LaPdGe2Si(100) surface [I4mm], 11.1 Å film; rev-vdW-DF2 (remark: doubtful: it includes the strain energy of another functional's geometry); surface energy per unit area: 1.09 J m-2
Hf2Fe3Sn(10-10) surface [P63/mmc], 8.8 Å film; PBEsol; surface energy per unit area: 2.66 J m-2
RbSnCl3(100) surface [P21/m], 10.9 Å film; PBEsol; surface energy per unit area: 0.13 J m-2
Ir2Sn3(010) surface [C2/c], 6.0 Å film; PET-OMAD-S (machine-learned potential); surface energy per unit area: 1.05 J m-2